formula & space group & functional & remark & result \\
\hline
hexagonal RbAgTe & P63/mmc & GAM & without LO-TO splitting & highest Γ-point phonon frequency 101 cm-1 \\
hexagonal RbAgS & P63/mmc & PBEsol & - & heat of formation -0.65 eV/atom \\
Mg2AsP3 & C2 & TPSS & - & cell volume per atom 22.2 A^3/atom \\
Ti5C2N3 & P-6m2 & r2SCAN & doubtful & ρ(300 K) 115.9 μΩ cm \\